Formula & Symmetry & Case & Method & Remark & Result \\
\hline
bare amorphous InGaZnO4 & - & N atom (in C6H15InN; bonded to 3 C and In) of reacted (3-dimethylaminopropyl)dimethylindium (split into C6H15InN (on O) and CH3 (on In)), coverage 0.86 per nm² & r²SCAN ΔSCF on r²SCAN+rVV10 geometries & its lab check passed, but had no case like this; one small patch, and a learned potential made the glass; other products may be lower & N 1s binding energy (referenced to the vacuum level of the adsorbate-free surface, calibrated to one measured line) 405.75 eV \\
monoclinic hafnia & P2₁/c, #14 & silver at an interstitial site, minimum-energy configuration at every charge state & r2SCAN & not checked against measurements & lowest principal value of the defect elastic dipole, q = +3, Fermi energy at the valence-band maximum (expansion positive) 8.6 eV; P2 (principal elastic dipole components ordered P1 ≤ P2 ≤ P3, positive = expansive), q = +3, EF = E_VBM 17.3 eV; largest elastic dipole eigenvalue at charge +3, Fermi energy at the valence-band maximum (positive if the lattice expands) 22.2 eV \\
O vacancy near an interface of the Hf₀.₅Zr₀.₅O₂/SiO₂/Si(001) stack & - & 1.7 Å into the amorphous SiO2 from interface 3, the second interface of SiO2 with Hf0.5Zr0.5O2, at a site bonded to 2 Si & HISS & one site in one model; not converged with the cell's size; the same calculation in HSE06 missed its lab check & trap energy ET − EV for the +2/0 transition, referenced to the Si valence band 0.23 eV \\
monoclinic zirconium dioxide & P2₁/c, #14 & vacancy–fluorine complex (V_O–F_O), minimum-energy configuration at every charge state & r2SCAN & the supercell may bias an open shell's anisotropy; not checked against measurements & minimum principal component of the elastic dipole tensor for q = 0 (positive = expansive) -2.4 eV; intermediate eigenvalue of the elastic dipole tensor in charge state 0 (positive for lattice expansion) -0.3 eV; largest eigenvalue of the defect force-dipole tensor at charge 0 (positive when the defect expands the lattice) 4.7 eV \\
reaction Mo(cyclo[C(CHCH3)CHCHCHCHCH])(PhEt)* → Mo(PhEt)* + cyclo[C(CHCH3)CHCHCHCHCH]* on Mo(111) & - & PhEt: ethylbenzene & r²SCAN+rVV10//rev-vdW-DF2 & the same calculation in rev-vdW-DF2 missed its lab check; the barrier may be too low, as DFT didn't follow the whole path & energy barrier for the surface reaction from the adsorbed initial state 0.51 eV \\
bare (111) face of copper & - & inhibitor layer of acetone (bound by acetone → C3H5O* + ½ H2), surface cell area 1.48 nm² & rev-vdW-DF2//r²SCAN+rVV10 & r2SCAN+rVV10 missed its lab check on layers' densities and losses & differential reaction energy per molecule between coverages of 0 and 0.7 nm⁻² 0.11 eV; differential reaction energy per molecule between coverages of 0.7 and 1.3 nm⁻² 0.09 eV; differential reaction energy per molecule between coverages of 1.3 and 2 nm⁻² 0.12 eV; differential reaction energy per molecule between coverages of 2 and 2.7 nm⁻² 0.05 eV; differential reaction energy per molecule between coverages of 2.7 and 3.4 nm⁻² -0.01 eV; differential reaction energy per molecule between coverages of 3.4 and 4 nm⁻² 0.16 eV \\
a-SiO₂ (4.1 Si-CH₃/nm²) & - & reacted 3-hexyne (turned into C7H13 (with CH3 from the slab, on Si)), at a coverage of 0.69/nm² & r²SCAN on r²SCAN+rVV10 geometries & one small patch, and a learned potential made the glass; other products may be lower & ΔE_vac (adsorbate-covered minus adsorbate-free surface) -0.07 eV \\
cation-deficient wurtzite Al₀.₇₅Sc₀.₂₅N with 2.08% of cation sites vacant to compensate Zr on 6.25% of cation sites & - & 0 GPa, Al₃₂Sc₁₂Zr₃N₄₈ quasirandom supercell, single configuration & PBEsol & - & c-axis longitudinal acoustic velocity with piezoelectric stiffening 8.42 km/s \\
Ir(111), with a quarter layer of O in fcc hollows (2×2) & - & surface Ir atom (bonded to 9 Ir, and to 2 C of the adsorbate; 1.1 Å below the adsorbate-free surface's top heavy atom; one of 2 alike) beside intact adsorbed benzene, coverage 0.98 per nm² & RPBE ΔSCF on r²SCAN+rVV10 geometries & its lab check passed, but had no case like this; a bond of the surface opens & BE(Ir 4f7/2) relative to the Fermi edge with single-line experimental calibration 60.71 eV; Ir 4f7/2 chemical shift referenced to the substrate's own Ir 4f7/2 line -0.10 eV \\
Ru(0001) with 1.0 F/nm² on the terrace & - & etch step *RuOF2 + *F → RuOF3(g) (the Ru is an adatom, and takes F from the terrace), 1.01 nm² supercell & transition-state theory on RPBE//r²SCAN+rVV10 & not checked against measurements; a structure isn't fully relaxed; its electronic state is in doubt; the products lie above the transition state & log10(k [s⁻¹]) of the activated step at 25 °C 2.8; log10(k [s⁻¹]) of the activated step at 250 °C 6.9; log10(k [s⁻¹]) of the activated step at 600 °C 9.0 \\
gaseous Ti(NH2)(NMe2) & - & name: amido(dimethylamido)titanium & ωB97M-V//ωB97X-D3(BJ) & a structure keeps a stray imaginary mode; spin-contaminated & energy change on structural relaxation of the anion after vertical electron attachment -0.09 eV \\
MeOH adsorbed on bare C54-TiSi2(001) & - & coverage 0.64 × 10¹⁴ cm⁻², molecular state & RPBE & not checked against measurements; the thin slab distorts; the surface is metastable, as it has a lower form & adsorbate binding energy Eb (more negative = stronger binding) -0.57 eV \\
breaking of the Si-O bond in a cluster model of SiO₂, Si(OSiH₃)₂(OH)-OSiH₃, on reaction with H₃PO₄ in the aqueous phase & - & extra explicit waters: 3, etchant: 1 M, mechanism: associative, path: alternative to the lowest found & LC-ωPBE-D3(BJ)/SMD//B3LYP-D4 & this method missed its lab check & Δ‡G at 25 °C (greatest increase from the reactants or any preceding local minimum) 78.2 kJ/mol \\
4H-silicon carbide & - & silver at an interstitial site & r2SCAN & - & nearest-neighbor Ag-C distance (charge state +2) 1.94 Å; nearest-neighbor Ag-C distance (charge state +1) 1.95 Å \\
Ce-doped monoclinic Hf₀.₅Zr₀.₅O₂ (P21/c) with 6.25% of cation sites substituted & - & polar-phase (111) in-plane lattice, ε∥ = -1%, this phase in its lowest-energy epitaxial orientation, single quasirandom Hf₁₅Zr₁₅Ce₂O₆₄ supercell & PBEsol & not checked against measurements; the monoclinic phase is strongly distorted & pseudocubic lattice parameter, shortest axis 5.071 Å; pseudocubic lattice parameter bpc, with apc ≤ bpc ≤ cpc 5.182 Å; max(apc, bpc, cpc) 5.377 Å \\
the aqueous cleavage of the Si-H bond of SiH(GeH3)F-H (a cluster model of SiGe) by OH⁻ & - & 3 further explicit waters, etchant at 1 mol/L, associative path & ωB97M-V/C-PCM//B3LYP-D4 & this method missed its lab check; no saddle was found, so a constrained structure stands in for it & relative free energy of TS2 at 25 °C (Si-H cleavage, separated reactants taken as zero) 21.5 kJ/mol \\